Pt2Ge3 (space group P21/m) was studied in r2SCAN, where its minimum Pt–Ge interatomic distance equals 2.47 Å and its shortest Ge–Ge bond length equals 2.50 Å. Y4Co3Ge8 (space group Pmm2) was studied in r2SCAN, where its bare Drude plasma energy equals 3.79 eV, its smallest principal value of unscreened ħω_p equals 1.53 eV, its ħω of the lowest plasmon equals 16.39 eV, its solar absorptance of an opaque sample equals 48 %, its T_vis of a 10 nm film equals 29 % and its hyperbolic window width equals 0.00 eV.